Simulation summary

* an extra Mo atom in amorphous SiOCN with 11% H, charge 0, mean over cells' lowest sites: DD-PBE0 on r2SCAN geometries (remark: not checked against measurements; the glass is a bond-switching model) solution energy with a gas-phase Mo atom as reference -1.72 eV
* the gas-phase dissociative ionization e⁻ + Ir(iPr-amd)(CO) → Ir(iPr-amd)⁺ + CO + 2 e⁻, iPr-amd: N,N'-diisopropylacetamidinato: ωB97M-V//ωB97X-D3(BJ) (remark: not checked against measurements; far from the other functionals) E_th (thermochemical, 0 K) 8.82 eV
* gaseous Nb(O)H, name: hydridooxoniobium: binary-encounter-Bethe (BEB) theory on Hartree-Fock orbitals with an ωB97M-V threshold (remark: not checked against measurements; Hartree-Fock's electronic state may differ from DFT's) electron-impact total ionization cross section (TICS) at 50 eV 6.68 Å², electron-impact total ionization cross section (TICS) at 70 eV 6.95 Å², electron-impact total ionization cross section (TICS) at 100 eV 6.75 Å², electron-impact total ionization cross section (TICS) at 200 eV 5.41 Å², electron-impact total ionization cross section (TICS) at 500 eV 3.23 Å², electron-impact total ionization cross section (TICS) at 1000 eV 1.97 Å²
* amorphous InGaZnO4 (cooled at 3 K/ps), Ga atom (bonded to 4 O; 3.61 Å from the defect) at an O vacancy holding two H (charge 0; as two H on metals; the missing O was bonded to 1 In, 1 Ga and 1 Zn; nearest metals Zn at 2.1 Å, In at 2.1 Å, Zn at 2.7 Å, Ga at 3.0 Å and Ga at 3.1 Å): DFT (r2SCAN) (remark: such values missed their lab check; a learned potential made the glass) ⁷¹Ga QCC (C_Q) 23.4 MHz, asymmetry parameter of the nuclear quadrupole interaction 0.51
* amorphous Al2O3 on amorphous SiO2, mean line of the regular Si atoms inside the amorphous SiO2 in a stack: PBEsol on HSE06 geometries (remark: one small model of the interface; the frozen core made Si's shifts 12% too large in test molecules) σ(ΔE_B) over atoms for Si 2p (initial state) 0.20 eV
* Ru(0001), with a quarter layer of O in hcp hollows (2×2), O atom (bonded to 2 H, and to Ru of the surface) of intact adsorbed H2O, coverage 0.99 per nm²: PBEsol ΔSCF on r2SCAN+rVV10 geometries (remark: not checked against measurements) ΔE_B(O 1s) relative to O bound to 2 H in H2O(g), with the adsorbate-free work function φ added to the Fermi-referenced E_B -1.06 eV
* the reaction SiI2* → SiI* + I* on Ni/Si-terminated NiSi(010) (axes b < a < c): optB88-vdW//rev-vdW-DF2 (remark: not checked against measurements) reaction energy for separately adsorbed reactants and products -0.24 eV
* the gas-phase reaction [MgEt2]2 → 2 MgEt2: a collision-limit estimate on PBE0-D3(BJ) (remark: not checked against measurements) log10 of the upper limit to the high-pressure-limit rate constant (s⁻¹) at 200 °C 6.1, log10 of the upper limit to the high-pressure-limit rate constant (s⁻¹) at 300 °C 8.4, log10 of the upper limit to the high-pressure-limit rate constant (s⁻¹) at 400 °C 10.0
* hydroxylated α-cristobalite SiO2(101) (single silanols, 4.9 OH/nm²), surface O atom (bonded to Si, and to Zr of the adsorbate; 0.3 Å below the adsorbate-free surface's top heavy atom) beside the adsorbed product of the step O-Zr(C5H5)(NMe2)2* + H → O-Zr(C5H5)(NMe2)* + HNMe2 (earlier: ZrCp(NMe2)3 binds at O-H and loses NMe2 as HNMe2), θ = 0.61 nm⁻²: PBEsol ΔSCF on r2SCAN+rVV10 geometries (remark: its lab check passed, but had no case like this; the product may have lower forms) O 1s core-electron binding energy (CEBE) from the adsorbate-free substrate's vacuum level on a scale anchored to one measured line 536.34 eV, XPS chemical shift of O 1s from the substrate component -1.60 eV
* gas-phase dissociation TeHPh⁻ → TePh + H⁻: ωB97M-V//ωB97X-D3(BJ) (remark: not checked against measurements; the ion is at best metastable) ΔE of dissociation at 0 K 1.70 eV
* gaseous GaMe2(CH2Ph), name: (benzyl)dimethylgallium: ωB97M-V without VV10//ωB97X-D3(BJ) (remark: not checked against measurements) orientationally averaged static electronic polarizability 20.4 Å³
* LaScO3 perovskite, epitaxial (001) film, -1% in-plane biaxial strain, P21/m symmetry, axes a_pc ≤ b_pc: r2SCAN+rVV10 (remark: not checked against measurements) unit-cell edge length a 4.001 Å, unit-cell dimension b 4.001 Å, lattice constant c 4.077 Å, volume per formula unit 65.25 Å³, average cation–anion–cation bond angle between linked octahedra 148.8 degrees, maximum lattice angle deviation from 90° 1.0 degrees
* Mg1 O1, Gd_{Mg}, N_defect = 1e20 cm^-3, charge state +1, free-carrier scattering omitted: PBEsol (partly with r2SCAN force constants) + T-matrix and Boltzmann transport (remark: the same calculation in r2SCAN missed its lab check on dopants that give free carriers) κ_L (300 K, defect mass perturbation only) 42.8 W m⁻¹ K⁻¹
* Rh(211) surface reaction cyclo[CH2CH2CH2CHCH2CH2CHCH]* → 1,5-cyclooctadiene* + H*, cod: 1,5-cyclooctadiene: r2SCAN+rVV10//rev-vdW-DF2 (remark: not checked against measurements; the slab's lower magnetic state isn't used) reaction energy for separately adsorbed reactants and products -0.50 eV
* *O3 → *O2 + *O over Cu(111): optB88-vdW//rev-vdW-DF2 (remark: the same calculation in rev-vdW-DF2 missed its lab check; it probably has a faster way to split) transition-state energy relative to the adsorbed reactant 0.03 eV, TS energy vs. gas-phase reactant -2.52 eV
* a regular O atom near the interface of amorphous SiO2 on β-Ga2O3(-201), 0.4 Å into the amorphous SiO2 from interface 2, total charge +1, reaction: O-H → H on another O, sought towards the channel's middle: HSE06 + transition-state theory with a kT/h prefactor (remark: one path at one site in one model; not checked against measurements) log10(k_f/s⁻¹) with zero-point energy correction at 125 °C 6.3, log10(k_f/s⁻¹) with zero-point energy correction at 400 °C 9.2
* amorphous Si3N4 with 4.3×10¹⁴ cm⁻² NH2 and 4.3×10¹⁴ cm⁻² NH, reaction Ru(chd)(CO)3 → Ru(chd)(CO)2* + CO (Ru(chd)(CO)3 = tricarbonyl(1,3-cyclohexadiene)ruthenium) at a full inhibitor layer of acetylacetone (enol) (bound by Hacac + NH2* → C5H7O2* + NH3; 3.4 per nm²), 10 Pa gas pressure, 1.16 nm² cell: transition-state theory on ωB97M-V//r2SCAN+rVV10 (remark: not checked against measurements; from a constrained structure, not a true saddle; its edge-sharing tetrahedra may be unusually reactive; one patch of a glass that a learned potential made; the slab has a lower form; with estimated vibrations) common logarithm of the forward reaction rate coefficient (per second, from the adsorbed state) at 250 °C -37.9
* a-GaZnO (Ga:Zn = 5:1), Zn atom (bonded to 4 O; 3.48 Å from the defect) at an O vacancy holding one H (charge -1; as H on metal; the missing O was bonded to 3 Ga; nearest metals Ga at 1.5 Å, Ga at 1.7 Å, Ga at 2.1 Å, Ga at 3.2 Å and Ga at 3.4 Å): DFT (r2SCAN) (remark: not checked against measurements; a learned potential made the glass; metals trap two of the electrons, and in HSE06 such forms are almost never as stable as charge +1; without the cell's charged background, about 0.2 eV higher per unit of positive charge; with the core hole its sign may differ) initial-state contribution to the Zn 1s binding energy shift from the average over Zn atoms in the defect-free film 0.11 eV, initial-state contribution to the Zn 1s binding energy shift, referenced to the same atom with no defect present 0.01 eV
* P-Ti3AlC, r2SCAN-relaxed structure: HSE06 + Boltzmann transport with a constant mean free path (remark: not checked against measurements; the lattice has imaginary phonons at 295 K in one or more functionals) [ρ(B) − ρ(0)]/ρ(0) (orbital, B ⊥ J, mean of three axes, Bλ = 100 T nm) 0.23 %, [ρ(B) − ρ(0)]/ρ(0) (orbital, B ⊥ J, mean of three axes, Bλ = 1000 T nm) 14 %, orbital contribution to the longitudinal magnetoresistance at Bλ = 100 T nm, averaged over x, y and z 0.031 %, orbital contribution to the longitudinal magnetoresistance at Bλ = 1000 T nm, averaged over x, y and z 1.2 %
* oxygen vacancy in amorphous In–Ga–Zn–O (In:Ga:Zn = 3:1:2): hybrid DFT (HSE06) (remark: a learned potential made the glass; not checked against measurements) standard deviation over samples of the long-range migration barrier from the deepest site, charge +2 0.23 eV
* P21/c HfO2 with 6.25% of the cations replaced by Fe, charge-balanced by O vacancies at 1.56% site concentration, fully relaxed, single Hf30Fe2O63 SQS: hybrid DFT (HSE06) direction-averaged clamped-strain static permittivity 17.3, minimum principal value of the static relative permittivity tensor at fixed strain 15.0, intermediate principal static dielectric constant at constant strain 17.8, maximum principal static dielectric constant, strain-clamped 18.9
* H at the Σ9 (221)[1-10] symmetric tilt grain boundary in bcc Mo, 1.12 solute atoms per nm²: DFT (PBEsol) (remark: the same calculation in r2SCAN missed its lab check) impurity segregation energy at its preferred segregation site, relative to its preferred site in bulk molybdenum (negative if bound) -0.92 eV
* gaseous ZrCl4(PH3)⁻, doublet, anion of: tetrachloro(phosphine)zirconium: ωB97X-D3(BJ) stockholder (Hirshfeld) charge on Zr 0.28 e, minimum Hirshfeld atomic charge q(Cl) -0.37 e, highest net charge on an individual chlorine atom from Hirshfeld population analysis -0.33 e, sum of Hirshfeld atomic charges over the phosphine ligand 0.09 e, Hirshfeld spin population on the Zr atom 0.75, lowest Hirshfeld spin population (N_α − N_β) on one Cl atom 0.03
* Br-atom loss on electron ionization of gaseous CHBrI (products: CHI⁺ + Br + 2 e⁻): CCSD(T)//ωB97X-D3(BJ) (remark: not checked against measurements) E_th (thermochemical, 0 K) 11.51 eV